Calculated properties

| formula | space group | system | method | remark | result |
|---|---|---|---|---|---|
| tetragonal MoSi₂ | I4/mmm | copper interstitial defect | RPBE on r²SCAN geometries | not checked against measurements; may not be converged with the cell's size | Cu defect formation energy (reference: elemental bulk Cu) 3.13 eV |
| hexagonal Ru | P6₃/mmc | substitutional aluminum | DFT-r2SCAN | - | Al Bader charge 2.06 e; atomic magnetic moment of aluminum 0.0 μ_B; relaxation volume ΔV_rel 0.6 Å^3; closest Al-Ru contact 2.66 angstrom |
| amorphous In-Ga-Zn-O (In:Ga:Zn = 3:1:1) | - | O atom (bonded to 1 In and 2 Ga; 3.67 Å from the defect) at interstitial H (charge -1; as a hydroxyl; nearest metals Ga at 2.4 Å, Zn at 2.7 Å, Ga at 2.8 Å, Zn at 2.8 Å and Zn at 3.0 Å) | DFT-r2SCAN | such values missed their lab check; a learned potential made the glass; it may ionize in a larger cell; metals trap two of the electrons, and in HSE06 such forms are almost never as stable as charge +1; includes a lasting rearrangement of the glass | ¹⁷O NMR quadrupolar coupling parameter C_Q 5.16 MHz; EFG asymmetry parameter η 0.21 |
| neutral K atom interacting with a neutral Ca atom in vacuum | - | lowest-energy electronic state found | scalar-relativistic r²SCAN | - | highest occupied molecular orbital (HOMO) energy at r = 3 Å -2.11 eV; highest occupied molecular orbital (HOMO) energy at r = 3.25 Å -2.51 eV; highest occupied molecular orbital (HOMO) energy at r = 3.5 Å -2.53 eV; highest occupied molecular orbital (HOMO) energy at r = 3.75 Å -2.55 eV |
| AlN | - | sulfur dopant on a nitrogen site | DFT-HSE06 | - | nearest-neighbor S-Al distance (charge state 0) 2.22 angstrom; magnitude of the S displacement from its lattice site for defect charge 0 0.11 angstrom |
| In₂O₃ in the amorphous phase | - | O atom (neighbours In at 2.07 Å (which has 4 O), In at 2.11 Å (5 O), In at 2.17 Å (6 O); 2.59 Å from the defect) at an O vacancy holding one H (charge +1; as H on metal; the missing O was bonded to 3 In; nearest metals In at 1.9 Å, In at 2.3 Å, In at 2.4 Å, In at 3.4 Å and In at 4.0 Å) | LAK on r²SCAN geometries | such values missed their lab check; a learned potential made the glass | ¹⁷O NMR quadrupolar coupling parameter C_Q 5.62 MHz; EFG asymmetry parameter η 0.54 |
| one Ru atom on free-standing pristine monolayer 1T-PtS2 | - | - | RPBE on r²SCAN+rVV10 geometries | the same calculation in r2SCAN+rVV10 missed its lab check; may not be converged | adsorption energy at the most stable site, relative to the isolated atom (positive = bound) 3.60 eV; saddle-point energy for permeation relative to the free atom -1.44 eV |
| amorphous Ga-Zn-O with Ga:Zn = 1:5 | - | O atom (bonded to 1 Ga and 3 Zn; 2.98 Å from the defect) at an O vacancy holding one H (charge -1; as H on metal; the missing O was bonded to 4 Zn; nearest metals Zn at 1.4 Å, Zn at 1.6 Å, Zn at 1.8 Å, Zn at 2.2 Å and Zn at 3.6 Å) | LAK on r²SCAN geometries | such values missed their lab check; a learned potential made the glass; metals trap two of the electrons, and in HSE06 such forms are almost never as stable as charge +1 | ¹⁷O NMR quadrupolar coupling parameter C_Q -3.29 MHz |
| rhombohedral Bi₂Te₃ | - | aluminum interstitial defect | DD-RSH-CAM | - | nearest-neighbor Al-Te distance (charge state +3) 2.58 angstrom; nearest-neighbor Al-Te distance (charge state +1) 2.66 angstrom |
| CoSi₂(111) (bare, Si-Co-Si termination) | - | N atom (bonded to 2 C and Sn, and to Si of the surface; N-C 1.48 to 1.49 Å, N-Sn 2.33 Å, N-surface Si 1.94 Å) of intact adsorbed Sn(NMe2)4, adsorption density 0.91 nm⁻² | r²SCAN+rVV10 | partly dissociated, with a bond stretched by over 18%; at best metastable, as a reacted form is lower | height h above the top non-H atom of the adsorbate-free slab 1.9 angstrom |
| amorphous In-Ga-O with In:Ga = 1:5 | - | O atom (neighbours Ga at 1.85 Å (which has 2 O), Ga at 1.88 Å (5 O), Ga at 1.93 Å (5 O); 3.0 Å from the defect) at an O vacancy holding one H (charge 0; as H on metal; the missing O was bonded to 3 Ga; nearest metals Ga at 1.8 Å, Ga at 2.1 Å, Ga at 2.3 Å, Ga at 3.2 Å and Ga at 3.3 Å) | LAK on r²SCAN geometries | not checked against measurements; a learned potential made the glass; it may ionize in a larger cell; this form is never the stable one in HSE06 | ¹⁷O Fermi contact term -75.0 MHz; ¹⁷O hyperfine tensor eigenvalue closest to zero -64.1 MHz; intermediate-magnitude principal component of the oxygen-17 hyperfine interaction -64.4 MHz; ¹⁷O HFC tensor principal value of greatest magnitude -96.6 MHz |
| a-SiO₂ with OH coverage of 4.1 nm⁻² | - | O atom (in a molecule with no bond to the surface; bonded to C and Si) of intact adsorbed SiPh(OMe)3, adsorption density 0.69 nm⁻² | PBEsol ΔSCF on r²SCAN+rVV10 geometries | its lab check passed, but had no case like this; one small patch, and a learned potential made the glass; the surface is metastable, as it has a lower form | O 1s BE (vs. E_vac of the adsorbate-free surface, one-point calibration to experiment) 538.05 eV; EB(O 1s) − EB(substrate O 1s) -0.11 eV |
| gas-phase reaction GeMe3(Me-amd) → GeMe2(Me-amd) + Me | - | Me-amd: N,N'-dimethylacetamidinato | a collision-limit estimate on ωB97M-V//PBE0-D3(BJ) | not checked against measurements | upper bound on log10(k∞/s⁻¹) at 200 °C -17.9; upper bound on log10(k∞/s⁻¹) at 300 °C -11.5; upper bound on log10(k∞/s⁻¹) at 400 °C -7.0 |
| the aqueous conversion of [Cd(OH)3(H2O)2]⁻ (trigonal bipyramidal, singlet) to [Cd(OH)3(H2O)]⁻ (tetrahedral, singlet) | - | balanced by liquid water | ωB97M-V/SMD//B3LYP-D4 with 12 explicit outer waters and a learned potential's vibrations | not checked against measurements; unsure by about 10 kJ/mol | standard Gibbs energy change (ΔG°, 25 °C) 9.0 kJ/mol |
| gas-phase EI fragmentation pathway SbHBr₂ + e⁻ → SbHBr + Br⁺ + 2e⁻ | - | - | B2GP-PLYP-D3(BJ)//ωB97X-D3(BJ) | not checked against measurements | thermodynamic energy threshold E_thr at 0 K 14.38 eV |
| gaseous GeMe(NH2)2 | - | name: diamido(methyl)germanium | ωB97M-V without VV10//ωB97X-D3(BJ) | not checked against measurements | α_iso (static, electronic) 10.4 Å^3 |
| pseudomorphic Ru on single-layer MoS₂ | - | - | DFT-PBEsol | the same calculation in r2SCAN+rVV10 missed its lab check on wetting | film growth energy per atom for ML 1 with unstrained bulk metal as the reference (negative sign = wetting) 2.46 eV; energy per atom to add ML 2, referenced to strain-free bulk metal 1.19 eV; energy per atom to add ML 3, referenced to strain-free bulk metal 0.75 eV; Δγ for the first monolayer, bulk-metal reference 4.61 J/m2; first-layer binding energy per atom with respect to isolated gas-phase atoms (positive if bound) 5.31 eV |
| gas-phase conversion of PtCl₂(CO)₂ to Pt(HCOO)Cl(CO)₂ via protonolysis by HCOOH with release of HCl | - | - | transition-state theory with Eckart tunneling on CCSD(T)//ωB97X-D3(BJ) | the same calculation in ωB97M-V missed its lab check on rates; its basis overbinds saddles with such heavy atoms, so the barrier is probably too low | log₁₀ of the rate coefficient in cm³ molecule⁻¹ s⁻¹ at 100 °C in the high-pressure limit -20.9; log₁₀ of the rate coefficient in cm³ molecule⁻¹ s⁻¹ at 200 °C in the high-pressure limit -19.6; log₁₀ of the rate coefficient in cm³ molecule⁻¹ s⁻¹ at 300 °C in the high-pressure limit -18.8; log₁₀ of the rate coefficient in cm³ molecule⁻¹ s⁻¹ at 400 °C in the high-pressure limit -18.2 |
| one F atom replacing one O atom in a-InGaZnO₄ at a reduced density of 5.24 g/cm³ | - | O site with d(O–Ga) = 1.87 Å and d(O–In) = 2.11, 2.15 Å in the defect-free cell, εF at CBM, μ = ½E(F₂) and ½E(O₂) | DFT-r2SCAN | a learned potential made the glass; not checked against measurements; one site in one model; in a larger cell the conduction band may take its electrons | E_form, charge state -1 0.91 eV |
| the reaction Ta((CH3)3CN)(N(CH3)2)(NH)* → Ta((CH3)3CN)(N(CH3)2)N* + H* on N-terminated ε-TaN(10-11) | - | - | optB88-vdW//rev-vdW-DF2 | this method puts whole depositions too far uphill | surface reaction energy ΔE, each adsorbate in its own cell -0.48 eV |
| polar Pca2₁ phase of Hf₀.₅Zr₀.₅O₂ with 6.25 cat.% Al and compensating vacancies on 1.56% of O sites | - | ε = +1% (biaxial), (111) film, Hf₁₅Zr₁₅Al₂O₆₃ SQS supercell, uniform P reversal, spacer and polar layers trading places | r²SCAN+rVV10 | this method missed its lab check; another path to the same state is lower; real films switch at far lower fields | intrinsic Ec from the steepest slope of the path (forward) 11.2 MV/cm; intrinsic coercive field for backward switching, from the steepest slope of the energy path 7.9 MV/cm |
| splitting of Al(C₂H₅)₃* into Al(C₂H₅)₂* and C₂H₅* on Al-terminated γ-TiAl(110) | - | - | rev-vdW-DF2 | this method missed its lab check; it probably has a faster way to split; a reactant or product has no intact minimum | ETS − EIS, with the adsorbed reactant as initial state 0.02 eV; TS energy vs. gas-phase reactant -1.12 eV |
| rutile SnO2 | P42/mnm | Ga on Sn's site next to a vacancy of O, charge +1, atom: Sn with 5 O at 1.97 to 2.04 Å, 2.3 Å from the defect | HSE06 ΔSCF on r²SCAN geometries | such values missed their lab check, which had only other elements | Sn 3d BE shift vs. pristine crystal 0.93 eV |
| gaseous Ti(NHMe)4 | - | name: tetrakis(methylamido)titanium | ωB97M-V//ωB97X-D3(BJ) | - | energy of the relaxed cation relative to the cation at the neutral geometry -0.79 eV |
| antipolar orthorhombic (Pbca) HfO2 | - | clamped to the polar phase's (011) plane at -1% biaxial strain, in its own lowest orientation | DFT-r2SCAN | not checked against measurements | total energy relative to the ferroelectric orthorhombic (Pca2_1) film -19.2 meV per formula unit |
| wurtzite-structure GaN containing 4.17 at.% magnesium and 4.17 at.% zirconium relative to total cations | - | zero pressure, single Ga₄₄Mg₂Zr₂N₄₈ SQS realization, lowest switching path found with all atoms free to move independently, 48 f.u. | HSE06 on r²SCAN+rVV10 geometries | - | computed band-gap energy (at the transition state) 3.00 eV |
| the gas-phase dissociative ionization e⁻ + TiCp2Cl → TiCpCl + Cp⁺ + 2 e⁻ | - | - | B2GP-PLYP-D3(BJ)//ωB97X-D3(BJ) | not checked against measurements | thermodynamic energy threshold E_thr at 0 K 12.00 eV |
| the aqueous conversion of [BF(OH)2] (trigonal planar, singlet) to [BF(OH)2(H2O)] (tetrahedral, singlet) | - | balanced by liquid water | LC-ωPBE-D3(BJ)/SMD//B3LYP-D4 with no outer waters | not checked against measurements | standard Gibbs energy change (ΔG°, 25 °C) 25.4 kJ/mol |
| vapor-phase ligand metathesis of MoOCl₃ with BH₃ giving MoH(O)Cl₂ and BH₂Cl | - | - | PW6B95-D3(BJ)//ωB97X-D3(BJ) | not checked against measurements | transition-state enthalpy at 298 K (relative to the separated reactants, doublet path, step 2 of 2) -73.7 kJ/mol |
| gaseous As(OEt)3 | - | name: triethoxyarsine | ωB97X-D3(BJ) | - | energy of zero-point vibrations 5.809 eV |
| crystalline InP (F-43m) containing 6.25 S_P impurities per hundred P sites (1.2×10²¹ cm⁻³) | - | ordered doping with neutral centers, lattice parameters constrained to undoped r2SCAN+rVV10 values, excluding spin-orbit coupling | HSE06 on r²SCAN geometries | this method missed its lab check | absorption-edge blueshift of the pristine host in the rigid-band approximation (RBA) at equivalent electron doping 1.220 eV; optical effective mass of the undoped host in the rigid-band approximation at the same electron concentration 0.293 mₑ; unscreened plasma energy of the undoped host in the rigid-band approximation at the same electron concentration 2.40 eV |
| amorphous In-Ga-Zn-O (In:Ga:Zn = 4:2:3) | - | O atom (bonded to 1 In and 2 Ga at 1.83 to 2.15 Å), no defects, quench #1 | r²SCAN with semicore states | such values missed their lab check; a learned potential made the glass | ¹⁷O NMR quadrupolar coupling parameter C_Q -2.95 MHz |